First-principles data

compound & space group & method & result \\
\hline
C$_{16}$H$_{10}$F$_4$O$_2$S$_2$ & C2/c & r²SCAN+rVV10 & minimum C–H interatomic distance 1.08 angstrom; minimum C–O interatomic distance 1.22 angstrom; minimum C–F interatomic distance 1.36 angstrom; first-neighbor distance r(C–C) 1.37 angstrom; minimum C–S interatomic distance 1.71 angstrom \\
Ba$_2$PdTeO$_6$ & C2/m & DFT (r2SCAN) & minimum Te–O interatomic distance 1.93 angstrom; minimum Pd–O interatomic distance 2.19 angstrom; minimum Ba–O interatomic distance 2.65 angstrom \\
MnNiP & Pnma & DFT (r2SCAN) & minimum Ni–P interatomic distance 2.23 angstrom; minimum Mn–P interatomic distance 2.46 angstrom \\
CrHfN$_2$ & R$\bar{3}$m & DFT (r2SCAN) & minimum Cr–N interatomic distance 2.13 angstrom; minimum Hf–N interatomic distance 2.21 angstrom \\
Zr$_4$Fe$_2$N & Fd$\bar{3}$m & DFT (r2SCAN) & minimum Zr–N interatomic distance 2.28 angstrom; minimum Zr–Fe interatomic distance 2.64 angstrom \\
Rh7Ir2 & P-31m & DFT (r2SCAN) & minimum Rh–Ir interatomic distance 2.69 angstrom; first-neighbor distance r(Rh–Rh) 2.69 angstrom \\
NaBiIn$_2$Br$_6$ & P2$_1$/c & r²SCAN+rVV10 & minimum Bi–Br interatomic distance 2.86 angstrom; minimum Na–Br interatomic distance 2.90 angstrom; minimum In–Br interatomic distance 3.18 angstrom \\
CsScTe$_2$ & R$\bar{3}$m & r²SCAN+rVV10 & minimum Sc–Te interatomic distance 2.96 angstrom; minimum Cs–Te interatomic distance 3.74 angstrom \\
La$_2$SnP & Cmcm & r²SCAN+rVV10 & minimum La–P interatomic distance 2.87 angstrom; first-neighbor distance r(Sn–Sn) 2.97 angstrom \\
C$_{17}$H$_{16}$O$_3$S & P$\bar{1}$ & r²SCAN+rVV10 & minimum C–H interatomic distance 1.08 angstrom; minimum C–O interatomic distance 1.36 angstrom; first-neighbor distance r(C–C) 1.37 angstrom; minimum O–S interatomic distance 1.44 angstrom \\
Rb$_2$BrF$_7$ & C2/c & DFT (r2SCAN) & minimum Br–F interatomic distance 1.89 angstrom; minimum Rb–F interatomic distance 2.77 angstrom \\
Rb$_2$Sc$_2$PaSe$_6$ & C2/m & r²SCAN+rVV10 & minimum Sc–Se interatomic distance 2.73 angstrom; minimum Pa–Se interatomic distance 2.85 angstrom; minimum Rb–Se interatomic distance 3.38 angstrom \\
LiMn(CO3)(SO4) & P21 & r²SCAN+U & minimum C–O interatomic distance 1.22 angstrom; minimum S–O interatomic distance 1.45 angstrom; minimum Li–O interatomic distance 1.90 angstrom; minimum Mn–O interatomic distance 1.94 angstrom \\
Y$_3$Ga$_3$V$_2$O$_{12}$ & C2/c & r²SCAN+U & minimum Ga–O interatomic distance 1.84 angstrom; minimum V–O interatomic distance 2.01 angstrom; minimum Y–O interatomic distance 2.33 angstrom \\
Mn$_4$SiSb$_2$ & I4/mcm & DFT (r2SCAN) & first-neighbor distance r(Si–Si) 2.42 angstrom; minimum Mn–Si interatomic distance 2.54 angstrom; minimum Mn–Sb interatomic distance 2.76 angstrom \\
Ca2Pt9Al16 & Immm & DFT (r2SCAN) & minimum Pt–Al interatomic distance 2.48 angstrom; minimum Ca–Pt interatomic distance 3.29 angstrom \\
La2CoRu3 & R-3m & DFT (r2SCAN) & minimum Co–Ru interatomic distance 2.69 angstrom; minimum La–Ru interatomic distance 3.15 angstrom \\
Mn3Pd12Cu & P4/mmm & DFT (r2SCAN) & minimum Pd–Cu interatomic distance 2.72 angstrom; first-neighbor distance r(Pd–Pd) 2.72 angstrom; minimum Mn–Pd interatomic distance 2.75 angstrom \\
Ti$_6$CoAs$_2$ & P$\bar{6}$2m & DFT (r2SCAN) & minimum Ti–Co interatomic distance 2.39 angstrom; minimum Ti–As interatomic distance 2.67 angstrom \\
C$_{14}$H$_{10}$Br$_2$CoN$_2$S$_2$ & P2/c & r²SCAN+rVV10 & minimum H–C interatomic distance 1.08 angstrom; minimum N–C interatomic distance 1.31 angstrom; first-neighbor distance r(C–C) 1.38 angstrom; minimum C–S interatomic distance 1.71 angstrom; minimum N–Co interatomic distance 2.00 angstrom; minimum Co–Br interatomic distance 2.37 angstrom \\
ScMnAu$_4$ & P4/mmm & DFT (r2SCAN) & first-neighbor distance r(Au–Au) 2.76 angstrom; minimum Mn–Au interatomic distance 2.83 angstrom; minimum Sc–Au interatomic distance 2.87 angstrom \\
Ti4Ir5Zn & P4/mmm & DFT (r2SCAN) & minimum Ti–Ir interatomic distance 2.60 angstrom; minimum Ir–Zn interatomic distance 2.65 angstrom \\
FrH$_4$I$_3$ & C2/m & r²SCAN+rVV10 & first-neighbor distance r(H–H) 0.75 angstrom; first-neighbor distance r(I–I) 2.95 angstrom; minimum Fr–H interatomic distance 3.42 angstrom \\
HfIrAl$_5$ & P4/mmm & DFT (r2SCAN) & minimum Ir–Al interatomic distance 2.50 angstrom; first-neighbor distance r(Al–Al) 2.73 angstrom; minimum Hf–Al interatomic distance 2.89 angstrom \\
Ba$_3$MgPu$_2$O$_9$ & P$\bar{3}$m1 & r²SCAN+U & minimum Pu–O interatomic distance 2.09 angstrom; minimum Mg–O interatomic distance 2.13 angstrom; minimum Ba–O interatomic distance 2.92 angstrom \\
KZrTe$_2$ & R3m & r²SCAN+rVV10 & minimum Zr–Te interatomic distance 2.94 angstrom; minimum K–Te interatomic distance 3.41 angstrom \\
Ba$_2$Au$_5$Sb$_3$ & Ibam & r²SCAN+rVV10 & minimum Au–Sb interatomic distance 2.67 angstrom; minimum Ba–Au interatomic distance 3.56 angstrom \\
C$_{12}$H$_{17}$NO$_3$ & P$\bar{1}$ & r²SCAN+rVV10 & minimum H–N interatomic distance 1.01 angstrom; minimum C–H interatomic distance 1.09 angstrom; minimum C–O interatomic distance 1.21 angstrom; first-neighbor distance r(C–C) 1.50 angstrom \\
ScZr$_3$Co$_8$ & R3m & DFT (r2SCAN) & first-neighbor distance r(Co–Co) 2.45 angstrom; minimum Zr–Co interatomic distance 2.85 angstrom; minimum Sc–Co interatomic distance 2.86 angstrom \\
SrCe2ZnN4 & Cmcm & DFT (r2SCAN) & minimum Zn–N interatomic distance 1.98 angstrom; minimum Ce–N interatomic distance 2.31 angstrom; minimum Sr–N interatomic distance 2.69 angstrom \\
CrNi$_5$ & P$\bar{6}$2m & DFT (r2SCAN) & first-neighbor distance r(Ni–Ni) 2.45 angstrom; minimum Cr–Ni interatomic distance 2.49 angstrom \\
SrCu6Sn6 & Immm & DFT (r2SCAN) & minimum Cu–Sn interatomic distance 2.76 angstrom; first-neighbor distance r(Sn–Sn) 2.87 angstrom; minimum Sr–Sn interatomic distance 3.08 angstrom \\